Simulation summary

crystal	space group	case	method	remark	result
MgSnBr6	R-3	-1.5% biaxial strain in the (0001) plane	HISS+SOC	-	computed energy band gap 2.7 eV
Bi1 In2 S2 Sb1	Cm	-	rVV10	-	K_0 19 GPa
Mg3 S4 Te2 Zn3	P3m1	-	r²SCAN+SOC	-	computed energy band gap 0.4 eV
ordered Mg₀.₂₅Cd₀.₇₅Te	Pmm2	-	HISS	-	computed direct band gap 2.284 eV
scandium molybdenum boride ScMo₂B₄	Immm	-	optB88-vdW	-	D(E) averaged from about 0.2 eV below to about 0.2 eV above E_F 0.245 states/eV per atom
Al2Sn2Se3S	Fmm2	-3% uniaxial strain along [010]	PET-OMat-S (machine-learned potential)	-	volume 26 Å³ per atom
CaAg2SiSe4	I222	-	hybrid DFT (HSE06)	-	formation energy from the elements -0.8 eV per atom
ordered Mg₀.₃₇₅Hg₀.₁₂₅Zn₀.₅Te	P3m1	-	PET-MAD-S 1.6 (machine-learned potential)	-	wavenumber of the lowest-lying optical phonon at the Brillouin zone centre (negative if imaginary) 14.05 cm-1; mean phonon thermal conductivity κ_ph at a temperature of 300 K 4.007 W m-1 K-1; phonon thermal conductivity κ_ph in the plane normal to c at room temperature 4.966 W m-1 K-1; lattice thermal conductivity κ_L along c at room temperature 2.090 W m-1 K-1; mean κ_lat of the monoisotopic crystal at room temperature 4.140 W m-1 K-1
ordered Mg₀.₂₅Cd₀.₇₅S₀.₅Se₀.₅	R3m	at 4.5 GPa	DFT (r2SCAN)	-	ΔV/V_0 -6.798 %
NbPdSi	P-62m	-	DFT (LDA)	-	D(E) averaged from about 0.2 eV below to about 0.2 eV above E_F 0.850 states/eV per atom
intermetallic ZrTi₂ZnIn₂	I4/mmm	-	DFT-PBEsol	-	aggregate compressional wave velocity V_P 4.990 km/s; transverse wave speed c_T in a polycrystalline solid 2.714 km/s; θ_D from elastic constants 342.7 K
Sr3MgGe2	Pn-3m	-	DFT-PBEsol	doubtful: the cell and its end members may not have kept one structure	enthalpy of mixing ΔH_mix from the Fm3̄m end members Mg₂Ge and Sr₂Ge 83.41 meV/atom
ordered Cs₀.₅K₀.₅Ga₀.₅In₀.₅Cl₃	R3	-	r²SCAN+D3(BJ)	-	mean electronic dielectric constant ε_∞ 3.534; long-wavelength index of refraction (isotropic average) 1.880
La1 Li1 S1 Se2 Sr1	Cmcm	-	DFT-PBEsol	without LO-TO splitting	highest Γ-point phonon frequency 419 cm-1
lithium zinc scandium selenide LiZn₂ScSe₄	I4̄2m	-	optB88-vdW	-	directional harmonic mean hole mass ⟨1/m_h*⟩⁻¹ 1.075 mₑ
Cl2 H1 Na1	Pnnm	-	DFT-PBEsol	-	volume 21 Å³ per atom
Al3 B1 P1 Sb3	R3m	-	DFT-PBEsol	-	wavenumber of the lowest-lying optical phonon at the Brillouin zone centre (negative if imaginary) 38.35 cm-1
SnSi7	P3m1	-2.4% uniaxial strain along [1-100]	hybrid DFT (HSE06)	-	D(E) averaged from about 0.2 eV below to about 0.2 eV above E_F 0.039 states/eV per atom
LiCdSeCl	R3m	-	DFT-PBEsol	doubtful	directional harmonic mean hole mass ⟨1/m_h*⟩⁻¹ 0.336 mₑ
lanthanum scandium sulfide LaScS₂	R3m	on the lattice of LaYS2	DFT-PBEsol	-	computed energy band gap 0.0 eV
TaW5	Cmmm	-3.6% uniaxial strain along [001]	DFT-PBEsol	without LO-TO splitting	highest Γ-point phonon frequency 239 cm-1
intermetallic Sc₂ZnGa	P4/mmm	-	DFT-PBEsol	-	K_0 86 GPa
rubidium magnesium antimonide RbMg₄Sb₃	P4/mmm	at 2 GPa	hybrid DFT (HSE06)	-	wavenumber of the lowest-lying optical phonon at the Brillouin zone centre (negative if imaginary) 54.33 cm-1
Cu2SiTe3	Imm2	-	hybrid DFT (HSE06)	doubtful: it includes the strain energy of another functional's geometry	formation energy from the elements -0.2 eV per atom